Simulation summary

formula & functional & formation energy [eV per atom] & expt. \\
\hline
3R-NbS2 & r2SCAN+rVV10 & -1.22 & NbS2 (phase not stated): formation enthalpy -356 kJ/mol (298.15 K) \\